Compound & Symmetry & Case & Method & Nearest-neighbour I–Al distance, charge state 0 [angstrom] & I dopant offset from the lattice site at q = 0 [angstrom] \\
\hline
ordered In$_{0.25}$Al$_{0.75}$P & P-43m & phosphorus-site iodine (I$_{\mathrm{P}}$), atomically ordered alloy & DFT (r2SCAN) & 2.75 & 0.18 \\